Simulation summary

Calculations on PbSnS2 (Amm2) (-0.5% biaxial strain in the (001) plane) with DFT (LDA) yield an E_strained − E_unstrained of 0.582 meV atom⁻¹ and a mean in-plane normal stress in the tension-positive convention of -0.738 GPa.
With SevenNet-l3i5 (machine-learned potential), we obtain for rhombohedral Ag₃GeF₇ (R3m, #160) (-1.5% axial strain in the [112̄0] direction) an E_strained − E_unstrained of 0.315 meV atom⁻¹ and an axial stress under uniaxial loading (tensile positive) of -0.509 GPa.
Calculations on cubic Mn3Ga (Fm-3m) (+3% biaxial strain in the (111) plane) with DFT-PBEsol yield an E_strained − E_unstrained of 21.39 meV atom⁻¹ and a mean in-plane normal stress in the tension-positive convention of 9.800 GPa.
Calculations on tetragonal Ag₂Li₂TiS₄ (I4̄2m, #121) (+1% axial strain in the [001] direction) with PET-OMat-S (machine-learned potential) yield an E_strained − E_unstrained of 0.200 meV atom⁻¹ and an axial stress under uniaxial loading (tensile positive) of 0.309 GPa.
With PET-OMAD-S (machine-learned potential), we obtain for monoclinic In₃Al₂PSb₄ (C2, #5) ((001)-plane biaxial strain: +1.5%) an E_strained − E_unstrained of 3.322 meV atom⁻¹ and a mean in-plane normal stress in the tension-positive convention of 1.161 GPa.
With DFT-PBEsol, we obtain for cubic Cu₃N (shear strain of +3.6% between the [001] and [110] directions) an E_strained − E_unstrained of 1.031 meV atom⁻¹ and a shearing stress of 0.704 GPa.
With PET-OMAD-S (machine-learned potential), we obtain for monoclinic AgCu₂In₅ (Cm, #8) ((001) plane strained biaxially by -2.4%, remaining dimensions unchanged) an E_strained − E_unstrained of 11.38 meV atom⁻¹ and a mean in-plane normal stress in the tension-positive convention of -4.042 GPa.
Calculations on monoclinic ScGa₂AlN₄ (Pm, #6) (shear strain of +6.75% between the [100] and [010] directions) with DFT-r2SCAN yield an E_strained − E_unstrained of 13.76 meV atom⁻¹ and a shearing stress of 5.452 GPa.
With DFT-r2SCAN, we obtain for Rh2RuAl4 (R3m) (+1% biaxial strain in the (0001) plane) an E_strained − E_unstrained of 2.812 meV atom⁻¹ and a mean in-plane normal stress in the tension-positive convention of 3.092 GPa.
With MACE-MPA-0 (machine-learned potential), we obtain for hexagonal Zr₂NiSbP (P6₃/mmc, #194) ((0001)-plane biaxial strain: +2.4%) an E_strained − E_unstrained of 12.48 meV atom⁻¹ and a mean in-plane normal stress in the tension-positive convention of 4.334 GPa.
With GAM, we obtain for tetragonal In₈As₇Sb (P4̄m2, #115) ((001)-plane biaxial strain: +3.6%) (remark: doubtful) an E_strained − E_unstrained of 14.21 meV atom⁻¹.
With PET-OMat-S (machine-learned potential), we obtain for monoclinic LaY₃Co₂In₂ (Cm, #8) ((001)-plane biaxial strain: +1%) an E_strained − E_unstrained of 1.511 meV atom⁻¹ and a mean in-plane normal stress in the tension-positive convention of 0.945 GPa.
With DFT-PBEsol, we obtain for stannite-type Cu₂CdSnTe₄ (+2% axial strain in the [110] direction) an E_strained − E_unstrained of 1.903 meV atom⁻¹ and an axial stress under uniaxial loading (tensile positive) of 1.065 GPa.
Calculations on orthorhombic BaScCuSe₃ (Cmcm, #63) (+3% [100] uniaxial strain, lateral dimensions fixed) with SevenNet-l3i5 (machine-learned potential) yield an E_strained − E_unstrained of 6.144 meV atom⁻¹ and an axial stress under uniaxial loading (tensile positive) of 2.611 GPa.
With Stillinger-Weber (force field), we obtain for ZnS (P3m1) (+2% biaxial strain in the (10-10) plane, other dimensions held) an E_strained − E_unstrained of 7.571 meV atom⁻¹ and a mean in-plane normal stress in the tension-positive convention of 2.951 GPa.
With r2SCAN+rVV10, we obtain for triclinic C₁₀H₁₄O₄Pt (P1̄, #2) ((001)-plane biaxial strain: -2.4%) an E_strained − E_unstrained of 1.098 meV atom⁻¹ and a mean in-plane normal stress in the tension-positive convention of -0.931 GPa.
With r2SCAN+SOC, we obtain for chalcopyrite-type ZnSnSb₂ (+3% [100] uniaxial strain, lateral dimensions fixed) an E_strained − E_unstrained of 6.076 meV atom⁻¹ and an axial stress under uniaxial loading (tensile positive) of 2.033 GPa.
With DFT-PBEsol, we obtain for 21H-SiC ((0001)-plane biaxial strain: -1.5%) an E_strained − E_unstrained of 8.945 meV atom⁻¹ and a mean in-plane normal stress in the tension-positive convention of -9.508 GPa.
With PET-OMat-S (machine-learned potential), we obtain for trigonal NiCuAl₄ (P3m1, #156) ((101̄0)-plane biaxial strain: -1%) an E_strained − E_unstrained of 1.522 meV atom⁻¹ and a mean in-plane normal stress in the tension-positive convention of -1.797 GPa.
Calculations on tetragonal Y₅Cu₄Ga (P4/mmm, #123) (+2.4% [001] uniaxial strain, lateral dimensions fixed) with PET-MAD-S 1.6 (machine-learned potential) yield an E_strained − E_unstrained of 4.134 meV atom⁻¹ and an axial stress under uniaxial loading (tensile positive) of 2.559 GPa.
Calculations on NiAl3 (Pmmm) (-1.6% biaxial strain in the (001) plane) with PET-OMAD-S (machine-learned potential) yield an E_strained − E_unstrained of 3.397 meV atom⁻¹ and a mean in-plane normal stress in the tension-positive convention of -2.324 GPa.
Calculations on Co2NiAl (Fm-3m) (-1.6% uniaxial strain along [111]) with MEAM (force field) yield an E_strained − E_unstrained of 3.587 meV atom⁻¹ and an axial stress under uniaxial loading (tensile positive) of -6.607 GPa.
With PET-MAD-S 1.6 (machine-learned potential), we obtain for TiRh4Zn2Ge (P4/mmm) (-1% biaxial strain in the (001) plane) an E_strained − E_unstrained of 1.725 meV atom⁻¹ and a mean in-plane normal stress in the tension-positive convention of -1.936 GPa.
Calculations on orthorhombic BaNiO₂ (Cmcm, #63) ((100)-plane biaxial strain: +2.4%) with DFT-HSE06 (remark: doubtful: two programs disagree under PBEsol) yield an E_strained − E_unstrained of 9.332 meV atom⁻¹.